At the r2SCAN meta-GGA level, S2 Sc2 Se1 (#71) (+1% uniaxial strain along [001]) shows a longest distance from Sc to its first shell of neighbours of 2.707 Å and a mean transverse strain of -0.174 %.